Calculated properties

compound, symmetry, theory, result
hexagonal ScZnAl, #187, r²SCAN, volume 17.7 Å³ per atom
monoclinic cobalt phosphoselenide, #14, r²SCAN, electron density of states mass 2.2 m_e; effective density of conduction states at 300 K 8e+19 per cm³; distance to the next conduction band 0.00 eV; hole mass 0.39 m_e; hole density of states mass 0.67 m_e; effective density of valence states at 300 K 1.4e+19 per cm³
orthorhombic NbRuRhPd, #47, r²SCAN, "electrons per atom (filled shells, Nb 4d) 4.0; band centre from the Fermi level (filled shells, Nb 4d) -3.13 eV; electrons per atom (filled shells, Ru 4d) 7.3; band centre from the Fermi level (filled shells, Ru 4d) -2.51 eV; electrons per atom (filled shells, Rh 4d) 8.2; band centre from the Fermi level (filled shells, Rh 4d) -3.00 eV"
monoclinic CsFeZrSe3, #11, r2SCAN+rVV10, nearest neighbours (Fe–Se) 2.43 Å; nearest neighbours (Zr–Se) 2.71 Å; nearest neighbours (Cs–Se) 3.52 Å